- an N dangling bond (backed by two Si) near the interface of Si2N2O on Si(001), 0.9 Å into the amorphous Si2N2O from interface 1, total charge +1, reaction: N-H + H in a bond of the channel → bare N + H2: r2SCAN + harmonic transition-state theory (remark: one path at one site in one model; a route with other bond changes is lower; an end point may not be fully relaxed; more than one step, with one saddle converged; only H's modes are counted; no tunnelling; not checked against measurements) hydrogen-to-deuterium isotope effect on the forward reaction rate at 125 °C 4.6, hydrogen-to-deuterium isotope effect on the forward reaction rate at 400 °C 2.6, hydrogen/deuterium rate ratio of the back reaction at 125 °C 2.2, hydrogen/deuterium rate ratio of the back reaction at 400 °C 2.0
- single-layer Ga₂Se₃ with an α-In₂Se₃-type structure, at +4% biaxial strain, uniform polarization reversal at fixed lattice, starting with the fourfold metal below and sixfold above, s is the path length over all atoms: r2SCAN+rVV10 (remark: not checked against measurements) height of the middle anion above the metals' mean at s = 0.29 Å 0.37 Å, height of the middle anion above the metals' mean at s = 0.58 Å 0.34 Å, height of the middle anion above the metals' mean at s = 0.78 Å 0.31 Å, height of the middle anion above the metals' mean at s = 1.12 Å 0.25 Å, height of the middle anion above the metals' mean at s = 1.45 Å 0.18 Å, height of the middle anion above the metals' mean at s = 1.79 Å 0.11 Å
- amorphous InGaO_x (In/Ga = 1/1), O atom (bonded to 3 In and 1 Ga at 1.98 to 2.32 Å), defect-free, quenched sample 1: LAK on r2SCAN geometries (remark: such values missed their lab check; a learned potential made the glass) ¹⁷O quadrupolar coupling constant C_Q 2.23 MHz
- single Cl-for-O substitution in an amorphous InGaZnO₄ model obtained by cooling at 3 K ps⁻¹, at an O site originally bonded to Ga at 1.85 Å, Zn at 1.96 Å, In at 2.16 Å, In at 2.38 Å, Fermi level at the conduction band minimum, against ½Cl2 and ½O2: HISS (remark: a learned potential made the glass; not checked against measurements; one site in one model) E^f (q = +1) 3.46 eV, E^f (q = -1) 4.31 eV
- the gas-phase dissociative electron attachment e⁻ + WO2(NEtMe)2 → WO2(NEtMe) + NEtMe⁻: ωB97M-V//ωB97X-D3(BJ) (remark: not checked against measurements) thermochemical reaction threshold ΔE(0 K) 3.22 eV
- amorphous SiO₂ with one OH group per six Si atoms (Si₃₆O₇₅H₆ model), one Ne atom, at one cell's bottleneck, in a ring of 13 Si and 13 O atoms, centred 1.86 Å from the nearest atom of the undisturbed glass, closest contact Ne to H 2.26 Å: rev-vdW-DF2 on r2SCAN+rVV10 geometries (remark: not checked against measurements; the glass is a bond-switching model; the top is approximate, as no saddle converged) activation energy for permeation, from the gas phase to the top of the easiest path through the glass 0.48 eV, bottleneck energy of the easiest diffusion path through the glass, relative to the most stable site 0.59 eV
- Ru(0001)/a-HfO₂/Ru(0001), model's 15 Ru atoms bonded to nine Ru and one O in the electrode in a stack: PBEsol on r2SCAN geometries (remark: atoms' shifts narrowly missed their lab check; one small model of the interface; the stack has a lower, rebuilt form) mean Ru 3d XPS binding-energy shift (initial-state approximation, referenced to the mean line position inside the electrode) -0.13 eV, minimum initial-state Ru 3d binding energy minus the mean value inside the electrode -0.33 eV, highest ruthenium 3d core-level binding-energy shift (initial state) from the average over the interior of the electrode 0.02 eV
- reaction of adsorbed Ti(NH)I₃ to give adsorbed Ti(HI)NI₂ on a slab of TiN(100) terminated by N/Ti: harmonic transition-state theory on rev-vdW-DF2 (remark: this method missed its lab check on barriers; a bond is so stretched that an adsorbate may be little more than its pieces) common logarithm of the rate constant of the back reaction in s⁻¹ at 300 °C 10.6
- alpha-Ga2O3 (R-3c), interstitial P, in the growth that favours it most, with chemical potentials relative to the elements of -0.71 eV for P: r2SCAN with HSE06 band edges + a hydrogenic model with r2SCAN's band mass (remark: a lower state may be missing; not checked against measurements) ΔEf(q = 0) with the Fermi energy at the VBM 7.08 eV
- non-crystalline In–Ga–Zn oxide with [In]:[Ga]:[Zn] = 10:1:1, O atom (bonded to 2 In, 1 Ga and 1 Zn; 3.67 Å from the defect) at interstitial H (charge +1; as a hydroxyl; nearest metals Zn at 2.2 Å, In at 2.6 Å, In at 2.7 Å, In at 2.8 Å and In at 2.9 Å): r²SCAN (remark: such values missed their lab check; a learned potential made the glass) ¹⁷O quadrupolar coupling constant C_Q -2.80 MHz, ηQ 0.32
- clean (111) surface of copper, RuO4 adsorbed on a full inhibitor layer of iodoethane (bound by EtI → C2H5* + I*; 2.7 per nm²), less one molecule per cell,, 1.48 nm² cell, gas at 10 Pa: transition-state theory on rev-vdW-DF2//r2SCAN+rVV10 (remark: not checked against measurements; with estimated vibrations) log₁₀ of the equilibrium fractional surface coverage of the undissociated molecule at 250 °C, reactions excluded 0.0
- CH₂C(C)CC adsorbed on the Ru (0001) facet: optB88-vdW//rev-vdW-DF2 (remark: the same calculation in rev-vdW-DF2 missed its lab check) formation energy (reference species: CH₄(g), H₂(g)) 5.94 eV
- gas-phase ionizing electron–CF₃CH₂CHF₂ collision yielding H + CHF₂CHCF₃⁺ + 2e with the ion in a rearranged structure, parent molecule: 1,1,1,3,3-pentafluoropropane: B2GP-PLYP-D3(BJ)//ωB97X-D3(BJ) (remark: this method's mean absolute error is over its lab check's limit) thermochemical reaction threshold ΔE(0 K) 13.47 eV
- clean (110) surface of molybdenum, full inhibitor layer of phenylphosphonic acid (bound by PhPO3H2 → PC6H6O3* + ½ H2), 1.54 nm² cell, 2.0 molecules per nm²: RPBE//r2SCAN+rVV10 (remark: r2SCAN+rVV10 missed its lab check on layers' densities and losses) mean energy of reaction per molecule -2.41 eV, re-adsorption reaction energy of the least strongly bound molecule -2.45 eV
- InCl3 adsorbed on bare Si(100), with buckled dimers (p(2×2)), coverage 0.85 per nm², reacted: split into In (on Si) and 3 × Cl (on Si), 3 In-Cl bonds opened: r2SCAN+rVV10 (remark: this method missed its lab check; counts from the monomer, though the vapour can be largely dimers; other products may be lower) reaction energy for chemisorption from the gas, with reaction at the surface (negative = exothermic) -4.73 eV
- α-cristobalite SiO2(101) with 4.9 single silanols per nm², reaction O-Hf(NEtMe)3* + H2 → O-HfH(NEtMe)2* + HNEtMe (co-reactant's ligand exchange; following O-H* + Hf(NEtMe)4 → O-Hf(NEtMe)3* + HNEtMe; the grafted Hf is bonded to one O and one OH of the surface), 1.63 nm² cell: HSE06-D3(BJ)//r2SCAN+rVV10 (remark: not checked against measurements) E_ads of the unreacted molecule (negative = bound) -0.11 eV, overall reaction energy, from separated reactants to separated products 0.96 eV, reaction energy from separated reactants to separated products, best site found 0.82 eV, energy change from separated reactants to products still adsorbed on the surface 0.24 eV, desorption energy of the volatile product 0.71 eV
- single V adatom on free-standing graphene containing a reconstructed V2(555-777) divacancy: RPBE on r2SCAN+rVV10 geometries (remark: not checked against measurements; assumes that the spin changes freely) penetration barrier through the sheet from the landing site 3.12 eV
- amorphous GaZnO_x (Ga/Zn = 1/5), Zn atom (bonded to 4 O; 2.58 Å from the defect) at interstitial H (charge +1; as a hydroxyl; nearest metals Zn at 2.4 Å, Zn at 2.6 Å, Zn at 2.6 Å, Zn at 2.6 Å and Zn at 2.7 Å): LAK on r2SCAN geometries (remark: such values missed their lab check; a learned potential made the glass) ⁶⁷Zn quadrupole coupling constant (C_Q) 19.8 MHz
- hydroxylated α-Al2O3(0001), with 15.3 bridging OH per nm², C atom (in C2F3O2; bonded to 2 O and C) of the adsorbed product of the step OH* + CF3COOH → O2CCF3* + H2O, coverage 0.73 per nm²: r2SCAN ΔSCF on r2SCAN+rVV10 geometries (remark: not checked against measurements; the product may have lower forms) initial-state C 1s binding energy shift with respect to C bound to 2 O and another C in gaseous CF₃COOH -1.40 eV
- amorphous InZnO_x (In/Zn = 2/1), random atom, defect-free: HSE06 ΔSCF on r2SCAN geometries (remark: not checked against measurements; a learned potential made the glass) mean In 3d core-level binding-energy shift over 4 sites (relative to the In mean in the defect-free film) -0.10 eV, In 3d core-level binding energy shift relative to the In average in the defect-free film (minimum over 4 sites) -0.26 eV, highest of 4 site-resolved indium 3d binding-energy shifts, with the indium mean in the defect-free film taken as zero 0.05 eV, 1σ spread of the In 3d core-level binding-energy shift over 4 sites 0.13 eV, mean O 1s core-level binding-energy shift over 16 sites (relative to the O mean in the defect-free film) 0.00 eV, O 1s core-level binding energy shift relative to the O average in the defect-free film (minimum over 16 sites) -0.55 eV
- HfO₂(1̄11) (monoclinic, hydroxylated, 2.3 terminal OH nm⁻² + 2.3 bridging OH nm⁻²), Br atom (in Br2HHfO; bonded to Hf, and to Hf of the surface; one of 2 alike) of the adsorbed product of the step O-HfBr3* + H2O → O-HfBr2(OH)* + HBr (earlier: HfBr4 binds at O-H and loses Br as HBr), coverage 0.76 per nm²: r2SCAN on r2SCAN+rVV10 geometries (remark: the product may have lower forms) ground-state Bader charge of Br -0.68 e, final-state Bader charge of Br, including the core-hole charge 0.06 e, extra electrons in the adsorbate's Bader volumes with the core hole relative to the ground state (overestimate of charge transfer) 0.23, range of initial-state Br 3d5/2 core-level shifts among like atoms (max − min) 0.11 eV
- titanium disilicide (Fddd, no. 70), free-standing [010] nanowire (d = 0.95 nm), with a the shortest axis and c the longest, 42 atoms per repeat, as Ti14Si28, 300 K, current along the wire: RPBE on rescaled r2SCAN geometries (remark: not checked against measurements; partly reconstructed from the ideal cut) ballistic conductance Gb 3.49 G₀, ballistic conductance per unit cross-sectional area 0.372 ×10¹⁵ S/m², Sharvin conductance per unit area relative to the bulk value 0.635, electrical conductivity normalized to the bulk value for the same constant relaxation time 0.228
- Cl in place of one Ni atom 4.0 Å below the Ni/Si-terminated NiSi(111) surface, axes b < a < c, Cl relaxes off the site: BEEF-vdW on rescaled rev-vdW-DF2 geometries (remark: the same calculation in rev-vdW-DF2 missed its lab check on pure metals; metastable, as a structure with a displaced host atom lies over 1 eV lower) ΔE_sub for μ(Cl) = E(HCl gas) − ½ E(H₂ gas) and μ(Ni) = E(FM solid Ni) 5.11 eV
- polar orthorhombic HfO₂ (space group 29) with cation-site Bi at 6.25% and compensating O vacancies on 1.56% of the O sublattice, stress-free, one quasi-random Hf30Bi2O63 cell: PBEsol (remark: not checked against measurements) a 5.262 Å, lattice constant b 5.035 Å, c-axis lattice parameter 5.076 Å